Calculated properties

* BaSrAuSb (space group F4̄3m), holes: HSE06+SOC Seebeck coefficient at 900 K (doping 1e+18 per cm³) 236 μV/K, Seebeck coefficient at 900 K (doping 1e+19 per cm³) 471 μV/K, Seebeck coefficient at 900 K (doping 1e+20 per cm³) 291 μV/K, Seebeck coefficient at 900 K (doping 1e+21 per cm³) 122 μV/K
* Ag₂Cr₂O₇ (silver(I) dichromate) (space group P1̄), electrons: r²SCAN+SOC (remark: The undoped crystal's own electrons and holes change the coefficient by 10 μV/K or more up to 10¹⁸ per cm³ at 900 K, and the second set's often at heavier doping and lower temperature too. Those values hang on the gap, and on giving electrons and holes the same relaxation time. r2SCAN usually makes a gap too narrow. HSE06 gives these bands a gap of 2.42 eV; The electrons are so heavy that they may hop rather than move in bands, which the calculation assumes) Seebeck coefficient at 900 K (doping 1e+18 per cm³) -707 μV/K, Seebeck coefficient at 900 K (doping 1e+19 per cm³) -620 μV/K, Seebeck coefficient at 900 K (doping 1e+20 per cm³) -423 μV/K, Seebeck coefficient at 900 K (doping 1e+21 per cm³) -224 μV/K